Relaxed structures from a DFT study of a Ga vacancy near the interface of SiO2 on GaN(1-100)

They can include metastable forms and reference structures, such as a clean host or a free molecule. Learned potentials proposed many of the starting structures, and made any amorphous part.

A periodic cell (Ga159H8N160O140Si70, charge +2, net moment 1 μB), relaxed in HSE06:
537
Lattice="12.7344 10.3688 0 -12.7344 10.3688 0 -0.7418 0.9081 25.2844" pbc="T T T"
N -1.895 14.991 0.286
N -1.841 4.705 0.412
N 1.42 15.148 0.498
Ga -1.823 2.733 0.574
N 4.584 4.858 0.623
Ga -1.804 7.922 0.646
Ga 1.404 8.04 0.592
N -1.887 9.875 0.637
N 1.465 10.042 0.592
N -11.253 10.093 0.598
Ga -1.862 13.065 0.56
N -5.018 15.007 0.626
N 4.553 15.222 0.641
Ga -0.265 16.104 0.577
Ga 1.444 18.512 0.611
Ga 1.413 2.824 0.676
N -5.03 4.618 0.697
N 1.402 4.774 0.665
Ga -4.995 8.019 0.682
Ga 7.735 8.037 0.689
N 10.853 9.92 0.654
Ga 1.397 13.18 0.671
Ga -1.818 18.369 0.679
Ga -8.164 8.081 0.794
Ga 4.559 8.066 0.796
N -8.109 10.033 0.816
N 4.619 10.027 0.821
Ga -8.126 13.274 0.793
Ga 4.595 13.263 0.803
N -5.043 9.987 0.887
N 7.698 10.006 0.895
Ga -4.994 13.097 0.902
Ga 7.73 13.076 0.938
Ga -0.219 10.568 1.442
Ga -0.201 0.278 1.497
Ga -3.396 5.358 1.534
Ga -0.251 5.431 1.464
Ga -3.393 15.729 1.536
N -0.157 17.773 1.541
N -0.215 2.218 1.564
Ga -6.564 5.436 1.642
Ga 6.19 5.433 1.64
Ga 2.98 5.494 1.589
N -3.395 7.308 1.619
N -0.18 7.392 1.587
N -0.23 12.566 1.558
Ga 2.945 15.893 1.566
N -3.377 17.687 1.586
N -6.573 7.377 1.682
N 2.926 7.437 1.67
N 6.166 7.381 1.679
Ga -3.4 10.569 1.703
Ga 9.338 10.601 1.727
Ga -9.728 10.697 1.686
Ga 2.987 10.658 1.678
N -3.329 12.498 1.701
N 9.408 12.542 1.711
N -9.741 12.637 1.677
N 2.963 12.624 1.678
N 2.929 17.823 1.677
Ga 6.148 10.643 1.829
Ga -6.58 10.659 1.822
N -6.602 12.597 1.819
N 6.107 12.584 1.83
N -0.227 4.803 3.346
N -3.491 15.089 3.301
Ga -0.222 2.836 3.411
N -3.382 4.781 3.414
N 2.973 4.834 3.432
Ga -0.198 8.007 3.418
N -0.208 10.016 3.372
Ga -0.238 12.803 3.418
N 2.952 15.188 3.419
Ga -0.212 18.379 3.41
N -0.173 20.358 3.351
Ga -3.351 2.822 3.514
Ga 2.976 2.88 3.499
Ga 9.405 7.938 3.47
Ga -6.567 8.011 3.514
Ga -3.393 7.953 3.454
Ga 2.957 8.025 3.495
Ga 6.178 8.002 3.516
Ga -9.76 8.08 3.49
N -3.403 9.912 3.51
N 9.35 9.937 3.511
N -9.755 10.016 3.493
N 2.977 9.993 3.491
Ga -3.402 13.228 3.478
Ga 2.974 13.22 3.493
N -6.585 15.19 3.488
N 6.156 15.172 3.485
N -6.588 9.957 3.595
N 6.155 9.958 3.603
Ga -6.573 13.246 3.593
Ga 6.158 13.22 3.603
N -0.41 15.236 3.667
Ga -1.785 5.425 4.342
Ga 1.355 5.441 4.334
N -1.297 15.515 4.294
Ga -4.905 15.796 4.337
N -1.764 2.176 4.403
N 1.366 2.229 4.374
Ga -4.957 5.419 4.387
Ga 4.559 5.456 4.39
N -8.19 7.395 4.422
N -4.975 7.364 4.419
N -1.775 7.387 4.386
N 1.36 7.404 4.41
N 4.551 7.403 4.42
N 7.783 7.372 4.405
Ga -1.817 10.516 4.384
Ga -11.375 10.647 4.361
Ga -4.976 10.597 4.447
Ga 1.386 10.57 4.389
Ga 7.785 10.598 4.443
Ga 10.972 10.566 4.371
N -4.96 12.544 4.447
N -1.813 12.525 4.419
N -8.186 12.59 4.449
N 1.362 12.575 4.392
N 7.779 12.564 4.442
Ga 4.59 15.825 4.396
N 1.386 17.79 4.417
N -1.733 17.868 4.376
Ga -8.183 10.642 4.455
Ga 4.556 10.618 4.455
N 4.531 12.583 4.453
Ga 1.606 15.931 4.513
Ga -1.788 2.831 6.227
Ga 1.369 2.852 6.214
N -4.973 4.79 6.229
N -1.794 4.795 6.194
N 1.371 4.81 6.188
N 4.571 4.806 6.231
Ga -1.777 7.992 6.241
Ga 7.768 8.02 6.229
N -11.362 10 6.21
N -1.786 9.968 6.237
N 1.379 9.973 6.224
N 10.96 9.983 6.236
Ga 1.376 13.191 6.237
N -4.934 15.152 6.215
N 1.36 15.159 6.232
N 4.553 15.17 6.231
Ga -1.765 18.387 6.181
Ga -8.18 8.032 6.267
Ga -4.978 8.002 6.257
Ga 1.382 8.004 6.256
Ga 4.559 8.022 6.261
N -8.187 9.979 6.268
N -4.981 9.957 6.271
N 4.554 9.977 6.271
N 7.771 9.967 6.271
Ga -1.804 12.98 6.261
Ga -8.176 13.221 6.266
Ga -4.975 13.197 6.253
Ga 4.561 13.21 6.274
Ga 7.774 13.203 6.267
Ga 1.379 18.438 6.266
Ga -0.212 5.427 7.148
Ga 2.961 5.438 7.137
N -9.776 12.58 7.142
N 2.953 12.57 7.15
Ga -6.57 15.805 7.141
Ga -0.207 0.26 7.16
N -0.207 2.211 7.153
Ga -6.559 5.43 7.156
Ga -3.373 5.418 7.155
N -6.589 7.379 7.167
N -3.37 7.376 7.158
N -0.194 7.386 7.205
N 2.966 7.392 7.2
N 6.168 7.383 7.157
Ga -9.78 10.629 7.164
Ga -6.586 10.612 7.165
Ga -3.395 10.563 7.176
Ga -0.191 10.562 7.177
Ga 2.967 10.606 7.175
Ga 6.164 10.609 7.16
Ga 9.374 10.617 7.155
N -6.565 12.571 7.161
N -3.391 12.556 7.196
N -0.203 12.56 7.167
N 6.165 12.57 7.16
N 9.361 12.573 7.179
Ga -3.491 15.845 7.244
Ga 3 15.818 7.195
N -3.347 17.741 7.151
N -0.192 17.758 7.208
N 2.953 17.762 7.202
Ga -0.129 15.854 7.253
Ga -0.218 2.845 8.982
N -3.378 4.789 8.995
N -0.216 4.801 8.989
N 2.961 4.801 8.967
Ga -6.589 8.017 9.011
Ga -3.363 8.005 8.998
Ga 6.153 8.019 9.001
N -9.775 9.978 8.987
N -6.589 9.968 8.982
N -3.382 9.968 9
N -0.201 9.964 9.001
N 2.962 9.972 8.995
N 6.153 9.968 8.979
N 9.361 9.978 8.986
Ga -9.77 13.212 8.969
Ga -6.568 13.212 8.993
Ga -3.393 13.193 9.047
Ga -0.221 13.193 9.013
Ga 2.97 13.198 8.985
Ga 6.172 13.208 8.995
Ga 9.349 13.207 9.021
N -3.372 15.146 9.015
N -6.554 15.167 8.98
N -0.215 15.152 9.019
N 2.96 15.16 8.992
N 6.17 15.163 8.989
Ga -3.35 18.403 8.995
N -0.197 20.344 8.99
Ga -0.174 8.007 9.069
Ga 2.965 8.023 9.062
Ga -0.176 18.408 9.079
Ga 2.963 18.407 9.07
N -1.795 2.207 9.938
N 1.374 2.185 9.859
Ga -4.962 5.404 9.94
Ga 4.562 5.443 9.873
Ga 1.376 5.456 9.91
N -4.971 7.359 9.862
N 7.778 7.36 9.853
Ga -11.349 10.592 9.942
Ga -8.182 10.598 9.913
Ga -5.003 10.62 9.886
Ga -1.788 10.599 9.924
Ga 4.562 10.59 9.914
Ga 7.744 10.627 9.875
Ga 10.951 10.619 9.912
N 1.374 12.544 9.866
N -8.165 12.558 9.863
N -1.799 12.566 9.945
N 4.572 12.553 9.868
N 7.746 12.582 9.947
Ga 1.395 15.834 9.947
Ga 4.574 15.811 9.896
Ga -1.801 5.412 9.956
N -8.183 7.391 9.982
N -1.778 7.369 9.954
N 4.562 7.393 9.974
Ga 1.389 10.573 9.951
N -4.994 12.579 9.952
Ga -4.983 15.781 9.959
Ga -1.803 15.793 9.979
N -1.774 17.738 9.952
N 1.409 7.402 10.079
N 1.405 17.773 10.081
Ga 1.379 2.873 11.641
Ga 7.778 8.037 11.646
N 1.364 4.835 11.715
N 4.566 4.803 11.672
Ga -4.961 8.031 11.652
N -8.201 9.958 11.726
N -5.013 9.977 11.677
N -1.784 9.952 11.73
N 4.538 9.956 11.727
N 7.728 9.979 11.668
N 10.953 9.955 11.72
Ga -8.181 13.215 11.667
Ga 1.382 13.232 11.653
Ga 4.561 13.21 11.675
N 1.366 15.196 11.732
N 4.565 15.167 11.687
Ga -1.789 2.85 11.781
N -4.947 4.774 11.793
N -1.826 4.797 11.803
Ga -1.774 8.001 11.784
Ga 4.581 8.022 11.847
N -11.345 9.933 11.759
N 1.388 9.93 11.766
Ga -5.024 13.198 11.823
Ga -1.791 13.213 11.796
Ga 7.718 13.201 11.816
N -4.947 15.141 11.796
N -1.825 15.161 11.809
Ga -1.772 18.379 11.783
Ga -8.157 8.024 11.857
Ga 1.418 8.009 12.027
Ga 1.419 18.387 12.034
N -9.783 12.596 12.517
N 2.956 12.589 12.521
N -0.16 2.148 12.611
N -6.484 7.329 12.611
N 6.257 7.33 12.602
N -3.414 7.42 12.648
Ga -3.409 10.577 12.6
Ga 9.33 10.583 12.593
N -3.397 12.512 12.641
N -0.161 12.513 12.616
N 9.342 12.515 12.637
N -3.41 17.787 12.643
Ga 2.987 5.411 12.653
Ga -6.602 10.543 12.671
Ga -0.199 10.542 12.703
Ga 6.141 10.542 12.667
Ga -9.771 10.618 12.722
Ga 2.969 10.609 12.724
N -6.644 12.506 12.719
N 6.098 12.504 12.722
Ga -6.591 15.745 12.658
Ga 6.153 15.742 12.661
Ga 2.994 15.776 12.674
Ga -0.199 20.919 12.694
Ga -3.393 5.439 12.812
Ga -0.211 5.367 12.753
Ga -0.21 15.738 12.764
Ga -3.395 15.809 12.814
N -0.239 7.322 12.908
N -0.238 17.69 12.902
N 3.107 7.367 13.099
N 3.102 17.733 13.109
H -3.371 12.785 13.624
H 9.369 12.787 13.62
O 2.887 4.446 14.149
Si 0.04 2.759 14.247
O -0.191 4.337 14.249
O -6.643 9.53 14.185
O 6.103 9.528 14.181
O -3.573 9.768 14.19
O 9.166 9.768 14.182
H -9.843 10.273 14.202
H 2.893 10.27 14.204
Si -9.84 13.232 14.161
Si 2.899 13.218 14.168
O -6.743 14.769 14.176
O 2.884 14.802 14.162
O 5.985 14.767 14.18
Si -6.361 7.962 14.259
Si 6.378 7.96 14.251
Si -3.517 8.175 14.258
O -0.228 9.608 14.269
Si 0.041 13.126 14.252
Si -6.981 13.201 14.328
Si 5.762 13.198 14.332
O -0.181 14.705 14.254
Si -3.514 18.546 14.253
O -0.225 19.978 14.258
Si -0.584 8.072 14.518
Si -0.581 18.443 14.51
O -3.31 5.032 14.585
O -3.297 15.371 14.575
O 1.51 2.302 14.781
O -8.464 12.719 14.813
O 1.51 12.656 14.779
O 4.279 12.708 14.815
O -7.522 7.071 14.941
O 5.216 7.066 14.929
Si 3.641 7.476 14.889
O -4.905 7.598 14.888
O 7.834 7.593 14.881
O -2.129 7.747 14.932
Si 3.636 17.842 14.899
O -2.125 18.114 14.926
O -1.073 1.916 15.049
O -1.09 12.303 15.051
O -6.073 12.511 15.431
O 6.677 12.521 15.439
O -9.047 8.905 15.692
O 3.707 8.909 15.681
O 0.172 17.748 15.744
O 2.854 6.446 15.841
O 0.161 7.381 15.76
O 2.858 16.803 15.85
Si -3.405 4.705 16.156
Si -3.399 15.07 16.15
O -4.85 14.487 16.518
O 7.87 14.516 16.531
Si -1.395 2.285 16.585
O -2.4 3.51 16.558
Si -1.38 12.67 16.595
O -2.361 13.919 16.599
Si -5.481 13.054 16.828
Si 7.242 13.081 16.842
O -4.506 11.828 17.134
O -3.113 5.861 17.24
O 8.203 11.856 17.195
O -3.16 16.269 17.201
O -0.023 2.734 17.288
Si -8.844 9.151 17.299
Si 3.9 9.159 17.29
O 0.018 13.09 17.266
Si 0.095 7.583 17.38
O -1.972 11.398 17.386
O 10.742 11.385 17.377
Si 0.097 17.945 17.364
Si 2.785 6.412 17.474
Si 2.779 16.77 17.482
O 0.397 9.157 17.583
O 2.793 10.286 17.641
O 0.405 19.516 17.576
O -9.942 10.284 17.662
O 1.245 6.584 17.929
O 1.234 16.939 17.924
O -9.122 7.699 17.974
O 3.631 7.703 17.961
O -7.455 9.609 18.014
O 5.284 9.627 18.012
O -6.453 13.303 18.074
O 6.245 13.339 18.067
O 3.413 5.094 18.155
O -1.257 7.283 18.187
Si -3.383 11.427 18.176
Si 9.354 11.45 18.203
O 3.408 15.457 18.172
O -1.266 17.652 18.152
Si -11.302 9.98 18.483
Si 1.441 9.985 18.478
Si -2.621 6.535 18.615
Si -2.636 16.917 18.575
Si 0.414 2.498 18.821
O -3.701 10.006 18.788
O 9.05 10.033 18.831
Si 0.422 12.868 18.811
O 1.639 3.45 19.093
O -3.809 7.501 19.12
O -11.944 11.324 19.051
O 0.815 11.333 19.057
O 1.623 13.838 19.131
O -3.794 17.891 19.128
Si 3.086 4.028 19.338
O -3.331 12.582 19.307
O 9.446 12.603 19.333
O -8.594 13.19 19.402
O 4.127 13.175 19.416
Si 3.083 14.392 19.358
Si -7.015 12.917 19.526
Si 5.714 12.937 19.527
Si -7.112 9.836 19.608
Si 5.63 9.858 19.605
O 1.844 9.012 19.677
O 1.822 19.382 19.693
O -0.766 2.909 19.822
Si -4.185 8.888 19.826
Si 8.554 8.902 19.844
O 6.038 11.399 19.843
O -0.798 13.285 19.762
O -2.311 5.604 19.928
O -6.717 11.378 19.85
O -2.321 15.942 19.854
O -5.795 8.981 20.048
O 6.943 8.995 20.051
Si -2.158 12.743 20.409
Si -2.143 2.398 20.462
O -8.426 9.544 20.532
O 4.317 9.568 20.529
O -6.361 13.767 20.748
O 6.374 13.806 20.734
O 3.076 4.69 20.803
Si -9.831 8.781 20.845
Si 2.919 8.789 20.837
O 3.104 15.049 20.825
O 3.307 7.247 20.928
O 3.274 17.604 20.941
O -1.865 11.273 20.971
O -4.609 15.701 21.05
O 10.844 11.303 21.069
O -4.588 5.35 21.153
O 5.439 5.795 21.228
O -3.309 9.074 21.195
O 9.423 9.073 21.224
Si -3.02 15.428 21.22
O 5.454 16.202 21.236
Si -2.988 5.094 21.314
O -2.688 13.861 21.444
O -2.67 3.515 21.49
Si 3.843 5.883 21.528
Si -6.061 15.155 21.507
Si 6.675 15.173 21.534
Si 3.857 16.258 21.536
O -0.67 8.986 21.764
Si -2.027 9.889 21.778
O -0.681 19.359 21.801
Si -2.041 20.263 21.823
O 2.064 9.176 22.142
O -10.68 9.174 22.158
O -2.463 16.139 22.609
O -2.404 5.772 22.702
Si 0.582 9.298 22.778
Si 0.58 19.681 22.8
O 3.45 5.794 23.11
O -12.44 10.892 23.14
O 0.303 10.882 23.114
O -5.952 15.091 23.133
O 3.466 16.166 23.123
O 6.694 15.065 23.161
O -2.217 10.377 23.304
O 10.491 10.302 23.38
O -4.524 11.038 23.82
O 8.214 11.069 23.821
O -10.106 11.293 23.834
O 2.624 11.285 23.843
O -7.309 11.084 23.879
O 5.425 11.098 23.886
O -4.497 17.125 23.892
O -4.468 6.618 23.962
Si -2.941 16.764 24.01
Si -2.862 6.465 24.096
O -7.114 6.827 24.146
O 5.603 6.846 24.071
O 0.55 8.442 24.145
Si -5.84 5.863 24.247
Si -11.632 11.702 24.248
Si 1.09 11.668 24.246
Si -5.844 16.286 24.201
O 0.549 18.824 24.179
Si -2.987 11.374 24.265
Si 9.749 11.398 24.284
O -2.602 12.926 24.345
O -2.606 2.582 24.35
O 0.795 2.892 24.354
Si 4.022 6.635 24.352
O -2.283 7.913 24.376
O 0.765 13.227 24.366
Si 4.033 17 24.37
O -9.271 8.105 24.533
O 3.46 8.111 24.523
H -5.699 8.731 24.454
H 6.997 8.773 24.456
Si -5.875 11.546 24.529
Si 6.859 11.56 24.537
Si -8.7 11.693 24.488
Si 4.028 11.69 24.495
O -8.648 13.284 24.541
O 4.062 13.284 24.548
O -2.091 18.074 24.492
O -5.775 13.117 24.637
O 6.949 13.13 24.657
H 0.985 16.217 24.818
H 0.691 6.018 24.985
